Compound  Case  Theory  Remark  Fixed-geometry -1 → 0 level above the valence-band edge of 4H-SiC [eV]  Reorganisation energy released in charge state 0 after vertical charge transition from -1 [eV]  Configuration-coordinate difference ΔQ between the 0 and -1 charge states [amu^½ Å]
interstitial H close to the interface of a nitrided SiO$_2$ layer on 4H-SiC(11-20)  amorphous SiO$_2$ layer, 2.3 Å away from interface 1, bonded to 1 nitrogen when the charge is +1 and to 1 silicon when it is -1  HSE  one site in one model; a metastable level; its depth differs with its charge; this method missed its lab check; includes rebonding  -0.19  1.71  5.9